Q: What does DD-PBE0 on HSE06 geometries give for a B antisite on the N site (B_N) in BN [F4̄3m, no. 216] (charge +1, spin 1/2, about Cs symmetry, nucleus: N with 4 B at 1.55 to 1.57 Å, 2.54 Å from the atom with the most spin, mean of 2 alike) (remark: the ground state is unsure)?
A: The isotropic hyperfine parameter A_iso of ¹⁴N is 6.94 MHz, the dipolar hyperfine coupling T of ¹⁴N (A∥ = A_iso + 2T) is 2.50 MHz, the e²Qq/h (¹⁴N) is 0.23 MHz and the net spin within the atom's Voronoi cell is 0.039 electrons.

Task: estimate the DD-PBE0 on HSE06 geometries result for C on N's site next to Mg on Al's site in wurtzite AlN [P63mc] (charge 0, spin 1, about Cs symmetry, nucleus: N with 3 Al at 1.84 to 1.87 Å and 1 Mg at 1.99 Å, 3.33 Å from the atom with the most spin, mean of 2 alike) (remark: the ground state is unsure).
Answer: isotropic hyperfine parameter A_iso of ¹⁴N 1.56 MHz, dipolar hyperfine coupling T of ¹⁴N (A∥ = A_iso + 2T) 1.16 MHz, e²Qq/h (¹⁴N) -0.48 MHz and net spin within the atom's Voronoi cell 0.040 electrons

Q: What does r2SCAN on HSE06 geometries give for a N antisite on the Ga site (N_Ga) in wurtzite GaN [P6₃mc, no. 186] (charge -2, spin 1, about C1 symmetry, nucleus: N with 1 N at 1.27 Å and 2 Ga at 1.91 to 1.92 Å, 1.27 Å from the atom with the most spin) (remark: the state is in doubt; the ground state is unsure; in a test radical the isotropic part was over 25% off the all-electron value)?
A: The isotropic hyperfine parameter A_iso of ¹⁴N is 16.8 MHz and the dipolar hyperfine coupling T of ¹⁴N (A∥ = A_iso + 2T) is 9.03 MHz.